compound  method  remark  n-type Schottky barrier height [eV]  p-type Schottky barrier height [eV]
I4/mcm Cr<sub>5</sub>B<sub>3</sub> (101)/F-43m ZnSe (110)  r²SCAN+rVV10 with HSE06 band edges  this method failed a lab check: a barrier's change between two metals on one substrate  0.294  2.05